[HSE06] baddeleyite-type hafnia, fluorine-silicon pair (F_O–Si_Hf), charge 0, spin 1/2, on the O site with 3 Hf at a mean 2.08 Å, about C1 symmetry, nucleus: O with 1 Si at 1.72 Å and 3 Hf at 2.19 to 2.37 Å, 1.72 Å from the atom with the most spin: ¹⁷O hyperfine coupling (Axx + Ayy + Azz)/3 = -44.9 MHz, ¹⁷O dipolar hyperfine coupling T (A∥ = a_iso + 2T) = -6.32 MHz, ¹⁷O nuclear quadrupole coupling e²Qq/h = -3.02 MHz, electric field gradient asymmetry parameter = 0.33, spin-up minus spin-down electron count in the atom's Voronoi cell = 0.042 electrons, s-orbital spin population in the atom's PAW sphere = 0.005 electrons